First-principles data

We ran r2SCAN on r2SCAN+rVV10 geometries on a vacuum-separated HfO2 (001) slab containing 6 cation planes and constructed from the non-centrosymmetric orthorhombic structure (space group Pca2_1) (polar axis c, 1×2 cell, with 2 × (OH⁻ added on the positive face and H⁺ added on the negative face), doped with 1 Al for Hf and 1 interstitial H per 52 Å² cell, dopants in the outermost cation layer at the polarization's negative face) (remark: the same calculation in r2SCAN+rVV10 missed its lab check) and found that its segregation energy from the film's middle (negative if favorable) is -1.566 eV per Al.

When polar orthorhombic (Pca21) ZrO2 with La on 6.25% of the cation sites and compensating vacancies on 1.56% of the O sites (stress-free, one quasi-random Zr30La2O63 cell) is calculated with r2SCAN, the mean static permittivity (at fixed strain) is 27.1, the static permittivity along the long axis a (at fixed strain) is 23.0, the static permittivity along b (at fixed strain) is 28.4 and the static permittivity along the polar axis c (at fixed strain) is 29.9.

We ran rev-vdW-DF2 on CH3NC(CH3)NCO adsorbed on Cu(111) and found that its zero-point energy change on adsorption is 0.01 eV, its net Bader charge on the adsorbate is -0.66 e, its work function change on adsorption (one adsorbate per 0.9 nm²) is -0.76 eV and its highest harmonic wavenumber of the adsorbate is 3065 cm-1.

We ran rev-vdW-DF2 on CH3Br* → CH3* + Br* on Al/Sc-terminated Al3Sc(111) and found that its C-Br distance in the transition state (breaking bond) is 2.65 Å, its magnitude of the transition state's imaginary frequency (rigid slab) is 167 cm-1, its net Bader charge on the adsorbate in the transition state is -0.61 e and its zero-point correction to the forward barrier is -0.12 eV.